- trigonal Pd2CuAl3 (P-3m1): DFT-LDA formation energy per atom -0.70 eV atom⁻¹